[r2SCAN+rVV10] methylated amorphous SiO2 (a model of SiOCH), with 2.8 Si-CH3 and 1.4 OH per nm², Si3H8 adsorbed, 1.45 nm² cell (remark: one patch of a glass that a learned potential made; the slab may have a lower form): shift in the slab cell's dipole moment caused by adsorption (positive end towards vacuum counted as positive) = -0.07 e Å, vibrational zero-point term in the adsorption energy = 0.04 eV, adsorption entropy ΔS_ads at 250 °C and 1 bar, harmonic approximation = -163 J/(mol K)